| Compound | Symmetry | Theory | Result |
|---|---|---|---|
| MoP2Pd | P6_3/mmc, #194 | DFT-r2SCAN | ε2 at 0.5 eV excluding the intraband (Drude) term 26; ε2 at 0.75 eV excluding the intraband (Drude) term 26; ε2 at 1 eV excluding the intraband (Drude) term 28; ε2 at 1.25 eV excluding the intraband (Drude) term 22; ε2 at 1.5 eV excluding the intraband (Drude) term 18; ε2 at 2 eV excluding the intraband (Drude) term 23 |
| Ir4Sn4Y3 | Immm, #71 | DFT-r2SCAN | ε2 at 0.5 eV excluding the intraband (Drude) term 60; ε2 at 0.75 eV excluding the intraband (Drude) term 41; ε2 at 1 eV excluding the intraband (Drude) term 31; ε2 at 1.25 eV excluding the intraband (Drude) term 23; ε2 at 1.5 eV excluding the intraband (Drude) term 15; ε2 at 2 eV excluding the intraband (Drude) term 13 |
| Bi2Ga3In8 | C2/m, #12 | DFT-r2SCAN | ε2 at 0.5 eV excluding the intraband (Drude) term 211; ε2 at 0.75 eV excluding the intraband (Drude) term 135; ε2 at 1 eV excluding the intraband (Drude) term 89; ε2 at 1.25 eV excluding the intraband (Drude) term 60; ε2 at 1.5 eV excluding the intraband (Drude) term 43; ε2 at 2 eV excluding the intraband (Drude) term 24 |
| AuMoTi3 | Cmcm, #63 | DFT-r2SCAN | ε2 at 3 eV excluding the intraband (Drude) term 19; ε2 at 5 eV excluding the intraband (Drude) term 7.5 |